Computed values

Calculations on an In atom (neighbours O at 2.01, 2.04, 2.18, 2.28 and 2.31 Å; nearest metal Zn at 3.06 Å; 2.42 Å from the defect) at an O vacancy (charge +2; the missing O was bonded to 3 In and 1 Zn; nearest metals Zn at 2.1 Å, In at 2.4 Å, In at 2.5 Å, In at 2.6 Å and In at 3.1 Å) in amorphous In-Zn oxide (In:Zn = 5:1) with HSE06 on r2SCAN geometries (remark: such values missed their lab check, which had only other elements; a learned potential made the glass) yield a ¹¹⁵In C_Q of -474 MHz and an EFG asymmetry parameter η of 0.50.
With r2SCAN with half a core hole, we obtain for an O atom (neighbours Zn at 1.92 Å (which has 4 O), Zn at 1.99 Å (5 O), Zn at 2.09 Å (5 O), Zn at 2.12 Å (5 O)) in amorphous oxide of In and Zn in the atomic ratio 1:5 (defect-free, melt-quenched sample 1, broadened by 1 eV, energy scale aligned to the experimental peak of ZnO) (remark: such values missed their lab check; a learned potential made the glass) an E_onset (O K-edge, σ = 0.25 Mb) of 532.22 eV, a spectral centroid Ec of the oxygen K-edge absorption in the range 528 to 548 eV of 538.58 eV, a position of the 1st of 3 absorption peaks at the O K edge of 534.3 eV, an O K-edge NEXAFS peak energy (2nd peak out of 3) of 536.1 eV and an O K-edge absorption peak energy (3rd of 3 peaks) of 543.1 eV.
Calculations on the V_Ta–P complex in TaC (tantalum carbide) in Fm-3m with RPBE on rescaled r2SCAN geometries (remark: not checked against measurements; the small cell strains the interstitial, raising its energy) yield a common logarithm of the vacancy content per matrix atom that puts half of the P in P–vacancy complexes at 100 °C of -79.1, a common logarithm of the vacancy content per matrix atom that puts half of the P in P–vacancy complexes at 400 °C of -44.0 and a common logarithm of the vacancy content per matrix atom that puts half of the P in P–vacancy complexes at 800 °C of -27.7.
Calculations on an O atom (bonded to 3 In and 1 Zn at 2.04 to 2.26 Å) in amorphous multicomponent oxide with In, Ga and Zn cations in a mole ratio of 2:1:3 (quenched, defect-free, sample ID 7) with LAK on r2SCAN geometries (remark: such values missed their lab check; a learned potential made the glass) yield a NQCC C_Q for ¹⁷O of 3.23 MHz.
Calculations on Cl migration by the interstitial mechanism in Si2N2O in Cmc21 (path: the lowest for long-range travel along one line, charge +1) with r²SCAN (remark: not checked against measurements) yield a lowest principal component of the activation elastic dipole tensor, transition state minus the orientation average of the ground state (positive if the crystal expands) of -6.4 eV, a ΔP2 (ΔP1 ≤ ΔP2 ≤ ΔP3), principal values of the saddle-point elastic dipole minus the orientation-averaged ground-state dipole, positive = expansive of -0.1 eV and a largest principal value of the saddle-point elastic dipole tensor relative to the orientationally averaged ground-state dipole tensor (positive for lattice expansion) of 3.6 eV.
Calculations on a C atom (in C2H5; bonded to 3 H and C) of reacted AlEt3 (split into C4H10Al (on Ga and O) and C2H5 (on Ga)) on bare (010) face of beta-Ga2O3 (θ = 0.73 nm⁻²) with PBEsol ΔSCF on r2SCAN+rVV10 geometries (remark: its lab check passed, but had no case like this; the surface is metastable, as it has a lower form; other products may be lower) yield a C 1s binding energy (referenced to the vacuum level of the adsorbate-free surface, calibrated to one measured line) of 290.39 eV.
With PBEsol on HSE06 geometries, we obtain for Y on Al's site next to interstitial N in wurtzite AlN in P63mc (charge +2, spin 1/2, about C1 symmetry) a total aluminum spin population of 0.09 electrons, a total nitrogen spin population of 0.90 electrons and a total yttrium spin population of 0.01 electrons.
Calculations on the Langmuir–Hinshelwood step MoOCl4* + Si* → MoOCl3* + SiCl* on Si-precovered (8.9 Si per nm²), Si-terminated Mo3Si(110) (slab area 1.35 × 10⁻¹⁴ cm² per cell) with r2SCAN+rVV10//rev-vdW-DF2 (remark: the same calculation in rev-vdW-DF2 missed its lab check on clean surfaces' barriers; an adsorbed state may be short-lived; it may split as it lands; only an estimate, as no saddle converged) yield an ETS − EIS, with the reactants adsorbed separately as the initial state of 0.21 eV.
Calculations on an ordered monolayer of the thiol C10H5F17S (R-SH → RS* + ½ H2, R = 1H,1H,2H,2H-perfluorodecyl) on bare Cu(110) (3.19 molecules per nm², 2 per cell) with optB88-vdW on rev-vdW-DF2 geometries (remark: not checked against measurements; without the metal adatoms that real thiolates bind; a thicker slab binds a little more weakly) yield an energy of reaction per attached molecule starting from the unfunctionalised substrate and the gas (negative if downhill) of -2.61 eV.
Calculations on an O atom (bonded to 3 In; to 4 In without the defect; 3.68 Å from the defect) at interstitial H (charge -1; as H on metal; nearest metals In at 1.8 Å, In at 2.0 Å, In at 3.1 Å, In at 3.2 Å and In at 3.2 Å) in In2O3 in the amorphous state with HSE06 on r2SCAN geometries (remark: such values missed their lab check; a learned potential made the glass; usually not the lowest form at this charge) yield a NQCC C_Q for ¹⁷O of 3.63 MHz.
Calculations on an In atom (bonded to 5 O; 2.85 Å from the defect) at an O vacancy (charge +2; the missing O was bonded to 3 In; nearest metals In at 2.5 Å, In at 2.6 Å, In at 2.9 Å, Ga at 3.1 Å and In at 3.2 Å) in amorphous oxide of In and Ga in the atomic ratio 3:1 with LAK on r2SCAN geometries (remark: such values missed their lab check, which had only other elements; a learned potential made the glass; includes a lasting rearrangement of the glass) yield a ¹¹⁵In C_Q of 249 MHz.
With r²SCAN, we obtain for Be_{Al} in InAl3P4 in P-43m (alloy with an ordered atomic arrangement) a number of singly occupied orbitals in the 0 charge state of 1, a number of singly occupied orbitals in the -1 charge state of 0.0 and a m_loc(Be), q = 0, PAW-sphere projection of 0.00 μ_B.
With GGA-PBEsol, we obtain for the band of the symmetric stretch of H bonded to B and Ge (one mode per cell) at the reacting site after the step B2H6(g) → BH3* + BH3(g) (at two bonded surface atoms (bare Ge and bare Ge)) on otherwise H-terminated Ge(110) (computational cell 1.4 nm² in area) (remark: not checked against measurements; the product may have lower forms) an absolute IR intensity A per cell (E-field perpendicular to the surface) of 3.9 km/mol.
With r2SCAN+rVV10, we obtain for a surface Ti atom (bonded to 9 Ti, and to O of the adsorbate; level with the adsorbate-free surface's top heavy atom; one of 2 alike) beside the adsorbed product of the step H2O → OH* + H* (H2O dissociates at a bond to H) on clean Ti(0001) surface (θ = 0.84 nm⁻²) (remark: the product may have lower forms) a lower end of the Ti–Ti bond-length range of 2.78 Å, an upper end of the Ti–Ti bond-length range of 2.98 Å and a length of the Ti-O bond to the adsorbed species of 2.09 Å.
With RPBE//rev-vdW-DF2, we obtain for Ni(acac)2 adsorbed on Ni/Si-terminated NiSi(111) precovered with 2.6 N(CH3)2 per nm² (1.54 nm² cell, acac: acetylacetonate) (remark: the same calculation in rev-vdW-DF2 missed its lab check on clean surfaces; the layer rearranges into a higher form than its reference, and a lower one may exist; an adsorbed state may be short-lived) an E_ads (negative if bound) of 2.23 eV and an adsorption energy relative to that on the clean surface (positive = destabilized) of 2.24 eV.
With DD-r2SCAN, we obtain for the Cl_{C}-As_{Si} complex in 4H-silicon carbide (hk pair with h on the Si sublattice and k on the C sublattice, net magnetic moment 1 μB when the charge is +3 and 0 μB when it is +2) (remark: the pair isn't bound at some charges; such values missed their lab check) a PL band width W(0 K) for electron capture by the +3 state of 0.33 eV and a 0 K emission peak width (FWHM) for capture of a VBM hole by the +2 charge state of 0.38 eV.
With HSE06, we obtain for interstitial C near the interface of amorphous Al2O3 on amorphous InGaZn4O7 (5.7 Å into the amorphous InGaZn4O7 from interface 2, bonded to 3 O at charge +4, bonded to 1 In + 2 O at charge +2) (remark: one site in one model; a metastable level; the glass itself may hold the carrier; includes a wider rearrangement of the stack; not converged with the cell's size; its depth differs with its charge; this method missed its lab check) a (+3/+2) charge transition level above the a-InGaZn4O7 VBM of 0.83 eV, a trap depth below the conduction band of amorphous InGaZn4O7, +3/+2 transition of 1.64 eV, a (+3/+2) charge transition level above the a-Al2O3 VBM of 1.10 eV and a trap depth below the conduction band of amorphous Al2O3, +3/+2 transition of 4.34 eV.
Calculations on the Cu_{i}-Hf_{Si} complex in alpha-quartz silica (charge +1, atom: Hf with 4 O at 1.90 to 1.98 Å, part of the defect) with r²SCAN yield a QTAIM atomic charge of Hf in the ground state of 2.58 e.
With PBEsol on HSE06 geometries, we obtain for an O vacancy with added F (charge +1; 1.2 Å into the amorphous HfO2 from the interface; nearest its centre are F at 0.0 Å, Hf at 2.1 Å and Hf at 2.2 Å) in a stack of a-HfO2/a-SiO2 stack (remark: atoms' shifts narrowly missed their lab check; one small model of the interface; includes a wider rearrangement of the stack) a defect-induced chemical shift of the oxygen 1s binding energy (initial state, one atom, lower-valued of 2 environments at 2.9 Å from the defect centre) of -0.14 eV, a defect-induced O 1s XPS binding energy shift in the initial-state approximation for the one atom of the higher-valued of 2 types located 2.9 Å from the center of the defect of 0.37 eV, a defect-induced initial-state O 1s core-level shift for one atom 3.0 Å from the defect center of -0.15 eV, a defect-induced initial-state O 1s core-level shift for one atom 3.1 Å from the defect center of 0.01 eV, a defect-induced chemical shift of the oxygen 1s binding energy (initial state, one atom, lower-valued of 2 environments at 3.2 Å from the defect centre) of 0.14 eV and a defect-induced O 1s XPS binding energy shift in the initial-state approximation for the one atom of the higher-valued of 2 types located 3.2 Å from the center of the defect of 0.33 eV.
Calculations on Os_{Hf} in monoclinic hafnium oxide (charge +2, spin 1, about C1 symmetry, nucleus: O with 1 Os at 2.01 Å and 3 Hf at 2.19 to 2.32 Å, 2.01 Å from the atom with the most spin) with r2SCAN on HSE06 geometries yield a ¹⁷O CQ of -5.69 MHz and a Voronoi spin population of the atom of 0.074 electrons.
Calculations on decomposition of surface-bound SiH2OC(CH3)(CHC(CH3)(O)) to adsorbed acetylacetonate and adsorbed SiH2 on ruthenium (10-11) (acac: acetylacetonate) with harmonic transition-state theory on optB88-vdW//rev-vdW-DF2 (remark: the same calculation in rev-vdW-DF2 missed its lab check on barriers; the barrier may be too low, as DFT didn't follow the whole path) yield a log10 k_fwd (s⁻¹) at 200 °C of 12.1, a log10 k_fwd (s⁻¹) at 300 °C of 12.3 and a log10 k_fwd (s⁻¹) at 400 °C of 12.5.
With rev-vdW-DF2, we obtain for the band of the C-C stretch of CH3 bonded to C (mixed with the antisymmetric Si-N stretch of NH bonded to two Si; the higher in wavenumber of 2 such; one mode per cell) at the reacting site after the step Ru(dmbd)(CO)3 → Ru(dmbd)(CO)2* + CO (dmbd = 2,3-dimethylbutadiene) on β-Si3N4(0001) with 6.0 NH2 and 6.0 NH per nm² (1.5 nm² cell) (remark: such values missed their lab check in r2SCAN+rVV10; the product may have lower forms) a harmonic frequency of 902 1/cm.
Calculations on an O atom (bonded to 1 In and 2 Ga; 2.74 Å from the defect) at an O vacancy holding two H (charge 0; as two H on metals; the missing O was bonded to 1 In and 2 Ga; nearest metals Ga at 1.8 Å, In at 2.2 Å, Ga at 2.4 Å, Ga at 3.4 Å and Ga at 3.8 Å) in amorphous multicomponent oxide with In, Ga and Zn cations in a mole ratio of 2:3:1 with HSE06 on r2SCAN geometries (remark: such values missed their lab check; a learned potential made the glass; the sign means little, as η is near 1) yield a NQCC C_Q for ¹⁷O of 4.61 MHz.
Calculations on the thermal ALD cycle WOCl4 / purge / SiH4 / purge for W on W(110) (doses: 10 Pa for 2 s then 100 Pa for 10 s, with 5 s purges) with a mean-field microkinetic model on rev-vdW-DF2 (worse than guessing on published processes) (remark: this model missed its lab check; some by-products' volatility is assumed; by-products leave only because the model's crowding weakens their binding; self-limited growth, with solid SiO2 favoured) yield a net growth per cycle of tungsten at a deposition temperature of 200 °C of 0.15 atoms/nm².